First-principles data

crystal  system  method  Bader charge of the Pt atom (defect charge 0) [e]
alpha-bismuth telluride  platinum at an interstitial site (Pt_i)  r2SCAN+rVV10  -0.55